First-principles data

Calculations on silicon replacing aluminum (Si(Al)) (2-fold site) in Al5Ru (I4/mcm) (10% Si substitution) with PBEsol+DMFT yield a max. long-lived d moment (PM state) of 0.000 μB and a max. d-shell μ_inst of 1.359 μB.
With PBEsol+DMFT, we obtain for CoBaSi2 (100) (Pmmn) (t_film = 3.9 Å) a max. long-lived d moment (PM state) of 0.565 μB, a max. d-shell μ_inst of 1.367 μB and an effective mass enhancement of 1.913.
With PBEsol+DMFT, we obtain for Ag2Pd6Pt (100) (C2/m) (t_film = 8.3 Å) a max. long-lived d moment (PM state) of 0.106 μB, a max. d-shell μ_inst of 0.718 μB and an effective mass enhancement of 1.125.
With PBEsol+DMFT, we obtain for the neutral hydrogen interstitial (H(i)) in CrVTa4C4 (R-3m) (40 atoms per supercell) a max. long-lived d moment (PM state) of 1.454 μB and a max. d-shell μ_inst of 2.297 μB.
Calculations on a nanosheet of 1T-CoSe2 (2-layer) with PBEsol+DMFT yield a max. long-lived d moment (PM state) of 0.146 μB, a max. d-shell μ_inst of 1.362 μB and an effective mass enhancement of 1.212.
Calculations on a slab cut parallel to the (010) plane of Rh5V (thickness ≈ 11 Å, Ir substituted for the outermost Rh) with PBEsol+DMFT yield a max. long-lived d moment (PM state) of 0.111 μB, a max. d-shell μ_inst of 1.792 μB and an effective mass enhancement of 1.117.
With PBEsol+DMFT, we obtain for cobalt replacing platinum (Co(Pt)) (site 1 of 3) in Ga3Pt4Sr2As (C222) (1/12 substitution) a max. long-lived d moment (PM state) of 0.819 μB and a max. d-shell μ_inst of 1.527 μB.
Calculations on a slab cut parallel to the (101) plane of HgTi (thickness ≈ 14 Å, Ag substituted for the outermost Hg) with PBEsol+DMFT yield a max. long-lived d moment (PM state) of 0.835 μB, a max. d-shell μ_inst of 1.880 μB and an effective mass enhancement of 1.648.
Calculations on Hg substituting for Zn in Sr2MnZnO2S2 (Cm) (1 in 4) with PBEsol+DMFT yield a max. long-lived d moment (PM state) of 4.772 μB and a max. d-shell μ_inst of 4.795 μB.
Calculations on Pd substituting for Ni (site 3 of 3) in PtNi3O6 (R3) (1 in 12) with PBEsol+DMFT (remark: doubtful: the result may have an error that comes from the set-up or the analysis) yield a max. long-lived d moment (PM state) of 1.769 μB and a max. d-shell μ_inst of 1.852 μB.
Calculations on NbTaZr (Cm) with PBEsol+DMFT yield a max. long-lived d moment (PM state) of 0.190 μB, a max. d-shell μ_inst of 1.752 μB and an effective mass enhancement of 1.055.
Calculations on D022 Pd3V (I4/mmm) with PBEsol+DMFT yield a max. long-lived d moment (PM state) of 1.051 μB and a max. d-shell μ_inst of 2.200 μB.
Calculations on Co5Si (110) (P4/mmm) (t_film = 5.4 Å) with PBEsol+DMFT yield a max. long-lived d moment (PM state) of 1.519 μB, a max. d-shell μ_inst of 1.845 μB and an effective mass enhancement of 3.982.
With PBEsol+DMFT, we obtain for neutral aluminum on the zinc site (Al(Zn)) (next to 2 Al, 2 Mo and 6 Zn) in Al3Zn9Mo2 (P-3m1) (42 atoms per supercell) a max. long-lived d moment (PM state) of 0.087 μB and a max. d-shell μ_inst of 1.704 μB.
Calculations on lithium replacing palladium (Li(Pd)) (4-fold site) in Pd3FeLa2As4 (C222) (1/9 substitution) with PBEsol+DMFT (remark: not the ground state) yield a max. long-lived d moment (PM state) of 2.162 μB and a max. d-shell μ_inst of 2.496 μB.
Calculations on η-Mn3N2 (110) (t_film = 7.9 Å) with PBEsol+DMFT (remark: not the ground state) yield a max. long-lived d moment (PM state) of 4.509 μB and a max. d-shell μ_inst of 4.566 μB.